Crystal, Case, Functional, Remark, Result
pristine Ru(0001), "reaction [C5H6O2]H* + Ru(EtCp)(dmpd) → [C5H6O2]Ru(EtCp)* + Hdmpd (Ru(EtCp)(dmpd) = (2,4-dimethylpentadienyl)(ethylcyclopentadienyl)ruthenium) at a full inhibitor layer of acetylacetone (enol) (bound by Hacac → C5H7O2* + ½ H2; 2.5 per nm²), slab cell with a surface area of 1.57 nm²", rev-vdW-DF2//r2SCAN+rVV10, not checked against measurements; the top may be a constrained point on the way into the layer, E_TS − E(separated reactants) 1.34 eV
pristine W(110), "reaction [C3H7O]* + HfCp(NMe2)3 → NMe2* + [C3H7O]Hf(C5H5)(NMe2)2 (HfCp(NMe2)3 = (cyclopentadienyl)tris(dimethylamido)hafnium) at a full inhibitor layer of isopropanol (bound by iPrOH → C3H7O* + ½ H2; 4.0 per nm²), slab cell with a surface area of 1.48 nm²", r2SCAN+rVV10, "not checked against measurements; a structure isn't fully relaxed; an inhibitor lifts off the surface, over an unknown barrier; from a constrained structure, not a true saddle; the true top may be higher", E_TS − E(separated reactants) 1.86 eV; energy barrier with respect to the adsorbed state 2.65 eV
a-SiO2 with a surface OH coverage of 4.1 per nm², "reaction [C2H3O2]* + Mo(C6H6)2 → [C2H3O2]Mo(C6H6)* + C6H6 at a full inhibitor layer of acetic acid (bound by AcOH + OH* → C2H3O2* + H2O; 3.4 per nm²), slab cell with a surface area of 1.45 nm²", rev-vdW-DF2//r2SCAN+rVV10, "not checked against measurements; a structure isn't fully relaxed; from a constrained structure, not a true saddle; one patch of a glass that a learned potential made; the slab has a lower form", E_TS − E(separated reactants) 1.34 eV
"amorphous Si3N4 film surface with NH2 and NH site densities of 4.3 and 4.3 nm⁻², respectively", "reaction Ru(PhEt)(Et-chd) → Ru(PhEt)* + Et-chd (Ru(PhEt)(Et-chd) = (1-ethyl-1,4-cyclohexadiene)(ethylbenzene)ruthenium), slab cell with a surface area of 1.16 nm²", HSE06-D3(BJ)//r2SCAN+rVV10, "r2SCAN+rVV10 missed its lab check on barriers; a lower path may exist; an approximate top, which may be no true saddle; its edge-sharing tetrahedra may be unusually reactive; one patch of a glass that a learned potential made; the slab has a lower form", E_TS − E(separated reactants) 0.81 eV
a-Al2O3 with a surface OH coverage of 7.2 per nm², "reaction O-H* + MoO2Br2 → O-MoO2Br* + HBr, slab cell with a surface area of 1.11 nm²", optB88-vdW//r2SCAN+rVV10, r2SCAN+rVV10 missed its lab check on barriers; one patch of a glass that a learned potential made; other bonds change too; the slab has a lower form, E_TS − E(separated reactants) -0.95 eV
a-HfO2 with a surface OH coverage of 6.7 per nm², "reaction O-[C3H9Si]* + Hf(NMe2)4 → O-Hf(NMe2)3* + [C3H9Si]NMe2 (Hf(NMe2)4 = tetrakis(dimethylamido)hafnium) at a full inhibitor layer of (dimethylamino)trimethylsilane (bound by SiMe3(NMe2) + H* → SiC3H9* + C2H7N; 2.5 per nm²), slab cell with a surface area of 1.19 nm²", ωB97M-V//r2SCAN+rVV10, not checked against measurements; an unconfirmed saddle; one patch of a glass that a learned potential made; other bonds change too, E_TS − E(separated reactants) 0.65 eV; energy barrier with respect to the adsorbed state 1.75 eV
"TiN(111) ending in a complete oxygen layer at the would-be nitrogen sites, with every third O atom bonded to H", "reaction O-H* + Ru(EtCp)2 → O-Ru(EtCp)* + EtCpH (Ru(EtCp)2 = bis(ethylcyclopentadienyl)ruthenium) at a full inhibitor layer of trimethoxy(propyl)silane (bound by Si(nPr)(OMe)3 + H* → SiC5H13O2* + CH4O; 1.8 per nm²), slab cell with a surface area of 1.62 nm²", r2SCAN+rVV10, not checked against measurements; an unconfirmed saddle, "E_TS − E(separated reactants) 1.94 eV; energy barrier with respect to the adsorbed state 2.78 eV; ΔE_TS = E_TS(with inhibitor) − E_TS(without inhibitor), best site on each surface 1.01 eV"
pristine Cu(111), "reaction AlMe2(OiPr) → C5H12AlO* + H* (by C-H scission; AlMe2(OiPr) = isopropoxodimethylaluminium) at a full inhibitor layer of butanethiol (bound by BuSH → C4H9S* + ½ H2; 6.1 per nm²), less one molecule per cell,, slab cell with a surface area of 1.48 nm²", r2SCAN+rVV10, "not checked against measurements; an unconfirmed saddle; the inhibitors move aside, over an unknown barrier", "E_TS − E(separated reactants) 0.60 eV; energy barrier with respect to the adsorbed state 1.50 eV; ΔE_TS = E_TS(with inhibitor) − E_TS(without inhibitor), best site on each surface 1.35 eV"